Formula, Space group, System, Functional, Remark, A_iso(⁶⁹Ga) [MHz], Ga-69 dipolar hyperfine constant A_dip (A∥ = A_iso + 2A_dip) [MHz]
wurtzite GaN, P6₃mc, "Ru at the Ga position, charge 0, spin 1/2, about Cs symmetry, nucleus: Ga with 4 N at 1.91 to 1.95 Å, 3.25 Å from the atom with the most spin, mean of 2 alike", DD-PBE0 on HSE06 geometries, the isotropic part lacks core polarization, 26.6, 2.99